Calculated properties

Q: What does DD-PBE0 on HSE06 geometries give for In on Ga's site next to Li on Ga's site in wurtzite GaN (P63mc) (charge -1, spin 1/2, about Cs symmetry, nucleus: Ga with 4 N at 1.93 to 1.97 Å, 1.94 Å from the atom with the most spin)?
A: The e²qQ/h for ⁶⁹Ga is 15.5 MHz and the spin density integrated over the atom's Voronoi cell is -0.007 electrons.

Task: estimate the PBEsol on HSE06 geometries result for a Ge–Be defect pair (Ge_{Ga}–Be_{Ga}) in β-Ga₂O₃ (charge +1, spin 1/2, on the Ga site with 4 O at a mean 1.84 Å and the Ga site with 4 O at a mean 1.84 Å, about C1 symmetry, nucleus: Ga with 6 O at 1.91 to 2.12 Å, 2.12 Å from the atom with the most spin).
Answer: e²qQ/h for ⁶⁹Ga 18.9 MHz and spin density integrated over the atom's Voronoi cell -0.006 electrons